DFT results

compound; symmetry; system; theory; remark; initial-state part of the Zr 3d shift (relative to the perfect crystal) [eV]
HfZrO4; Pc; La on Hf's site next to a vacancy of O, polar orthorhombic phase, Hf and Zr in alternate (001) planes, charge -3, on the O site with 2 Hf at 2.04 to 2.13 Å and 1 Zr at 2.17 Å, atom: Zr with 6 O at 2.07 to 2.58 Å, 2.0 Å from the defect; r2SCAN ΔSCF; such values missed their lab check, which had only other elements; -1.24